Computed values

Calculations on gaseous SePhCl (name: chloro(phenyl)selenium) with binary-encounter-Bethe (BEB) theory on Hartree-Fock orbitals with an ωB97M-V threshold (remark: not checked against measurements) yield a 10 eV total electron ionisation (EI) cross-section of 0.422 Å², a 12 eV total electron ionisation (EI) cross-section of 1.57 Å², a 15 eV total electron ionisation (EI) cross-section of 3.73 Å², a 20 eV total electron ionisation (EI) cross-section of 7.91 Å², a 30 eV total electron ionisation (EI) cross-section of 13.8 Å² and a 50 eV total electron ionisation (EI) cross-section of 18.6 Å².